Calculated properties

[r²SCAN + SOC] trigonal arsenic triselenide (space group #164), hole carriers (remark: The undoped crystal's own electrons and holes change the coefficient by 10 μV/K or more up to 10¹⁸ per cm³ at 600 K and up to 10¹⁹ at 900 K, and the second set's often at heavier doping and lower temperature too. Those values, of which some even have their sign reversed, hang on the gap, and on giving electrons and holes the same relaxation time. r2SCAN usually makes a gap too narrow. HSE06 gives these bands a gap of 0.83 eV): thermopower at 300 K for a doping level of 1e+18 cm⁻³ = 585 uV/K, thermopower at 300 K for a doping level of 1e+19 cm⁻³ = 388 uV/K, thermopower at 300 K for a doping level of 1e+20 cm⁻³ = 201 uV/K, thermopower at 300 K for a doping level of 1e+21 cm⁻³ = 72 uV/K
[r²SCAN + SOC] rhombohedral Cd₄TeSe₃ (space group #160), hole carriers (remark: The undoped crystal's own electrons and holes change the coefficient by 10 μV/K or more up to 10¹⁹ per cm³ at 600 K and up to 10¹⁹ at 900 K, and the second set's often at heavier doping and lower temperature too. Those values, of which some even have their sign reversed, hang on the gap, and on giving electrons and holes the same relaxation time. r2SCAN usually makes a gap too narrow. HSE06 gives these bands a gap of 0.63 eV): thermopower at 900 K for a doping level of 1e+18 cm⁻³ = -104 uV/K, thermopower at 900 K for a doping level of 1e+19 cm⁻³ = 157 uV/K, thermopower at 900 K for a doping level of 1e+20 cm⁻³ = 137 uV/K
[r²SCAN + SOC] SnO (space group Pbcm), electrons: thermopower at 300 K for a doping level of 1e+18 cm⁻³ = -500 uV/K, thermopower at 300 K for a doping level of 1e+19 cm⁻³ = -305 uV/K, thermopower at 300 K for a doping level of 1e+20 cm⁻³ = -138 uV/K, thermopower at 300 K for a doping level of 1e+21 cm⁻³ = -43 uV/K
[r2SCAN] cubic Mn₄P₆ON₁₂ (space group #217), absolute temperature 600 K: cutoff frequency for 50% of the phonon heat transport = 66 cm-1, cutoff frequency for 90% of the phonon heat transport = 204 cm-1